compound; space group; case; theory; remark; result; experiment
rhombohedral scandium aluminate (ScAlO3); R32; -; PBE; -; "a 5.099 angstrom; unit-cell parameter c 13.68 angstrom; crystallographic density D_x 3.881 g/cm³; nearest-neighbor distance averaged over all atoms 1.968 angstrom; minimum first-shell distance around Sc 2.023 angstrom; maximum distance from Sc to its first-shell neighbors 2.216 angstrom"; ScAlO3 (perovskite, Pnma): density 4.28 g/cm³
gallium(II) telluride (GaTe); -; 2D sheet; r²SCAN; -; conduction band minimum below the vacuum level 3.48 eV; -
Sc3SnC; Pm-3m; -; AM05; -; average DOS within approximately ±0.2 eV of the Fermi level 0.484 states/eV per atom; -
4H-silicon carbide; -; uniaxial [0001] strain of +3%, laterally clamped; PET-OMAD-S (machine-learned potential); -; "total energy per atom referenced to zero strain 14.59 meV/atom; uniaxial stress (tension positive) 14.63 GPa"; -
Cr2PCl; P4mm; -; LDA; doubtful: the cell isn't fully relaxed; "average DOS within approximately ±0.4 eV of the Fermi level 0.789 states/eV per atom; largest on-site spin moment 0.443 Bohr magnetons"; -
RbAu4Al6; P-6m2; -; r²SCAN; -; "crystallographic density D_x 8.381 g/cm³; nearest-neighbor distance averaged over all atoms 2.708 angstrom; a 7.566 angstrom; unit-cell parameter c 4.137 angstrom; mean distance between the Al site and its first-shell neighbors 2.835 angstrom"; -
rhombohedral Al6PAs4Sb; R3; -; PBE; -; electron effective mass 0.14 mₑ; -
tetragonal SrCaZr2O6; I-42m; -; HSE06@PBE; -; calculated lowest direct band-gap energy E_dir 5.693 eV; -